Calculated properties

r2SCAN run on Mg3HgZn2S6 (space group P1), P1 order with 47% unlike pairs (remark: doubtful: it includes the strain energy of another functional's geometry) finished: energy relative to the Cm ordering with 33% unlike pairs = -0.474 meV/atom
HSE06 run on In3NAsSb (space group Cm, #8), ordered, space group Cm, 67% unlike pairs (remark: doubtful: it includes the strain energy of another functional's geometry) finished: energy relative to the Cm ordering with 33% unlike pairs = -72.18 meV/atom